Ag (Fm-3m), Cl trapped at a vacancy, vacancies in equilibrium, under 1 bar of Cl2, if no compound forms | PBEsol on rescaled r²SCAN geometries (remark: not checked against measurements) | log10 of the solubility in Cl atoms per host atom (100 °C) -5.6 | log10 of the solubility in Cl atoms per host atom (400 °C) -4.6 | log10 of the solubility in Cl atoms per host atom (800 °C) -4.1
β-Si3N4(0001) (NH2: 6.0/nm², NH: 6.0/nm²), reaction Al-N-H* + SiH2Cl2 → Al-N-SiH2Cl* + HCl (next cycle's ligand exchange; following N-H* + AlMe3 → N-AlMe2* + CH4 and then N-AlMe2* + NH3 → N-AlMe(NH2)* + CH4 and then N-AlMe(NH2)* + NH3 → N-Al(NH2)2* + CH4; the grafted Al is bonded to one N and two NH2 of the surface), in-plane supercell area of 1.50 nm² | transition-state theory on r²SCAN+rVV10 (remark: this method missed its lab check on barriers; the products lie above the transition state) | log10 of the rate constant of crossing the barrier in s⁻¹ (from the adsorbed state, 100 °C) 6.3 | log10 of the rate constant of crossing the barrier in s⁻¹ (from the adsorbed state, 200 °C) 7.5 | log10 of the rate constant of crossing the barrier in s⁻¹ (from the adsorbed state, 300 °C) 8.3 | log10 of the rate constant of crossing the barrier in s⁻¹ (from the adsorbed state, 400 °C) 8.8
F-decorated O vacancy near the interface of Al2O3 with 4H-SiC(0001), 0.8 Å inside the amorphous Al2O3 layer from interface 1, which it forms with the Si face ((0001)) of 4H-SiC | TASK (remark: one site in one model; one charge is only metastable; includes a wider rearrangement of the stack; the same calculation in HSE06 missed its lab check) | transition level above valence band of 4H-SiC (+1/-1) 3.07 eV
cubic cobalt aluminide (Pm-3m), stretched along [211], otherwise unconstrained | RPBE | true tensile stress (at 15% tensile strain) 20.1 GPa | true tensile stress (at 17.5% tensile strain) 20.4 GPa | true tensile stress (at 20% tensile strain) 20.7 GPa | true tensile stress (at 22.5% tensile strain) 20.8 GPa | true tensile stress (at 23.8% tensile strain) 20.6 GPa | true tensile stress (at 25% tensile strain) 20.0 GPa